First-principles data

ScGe3 in #63 / DFT (r2SCAN) / intrinsic resistivity at 300 K 21.0 uOhm cm
BeAlB in #216 / HSE06 + SOC / intrinsic thermopower at 300 K 2 uV/K / intrinsic thermopower at 600 K 8 uV/K / intrinsic thermopower at 900 K 10 uV/K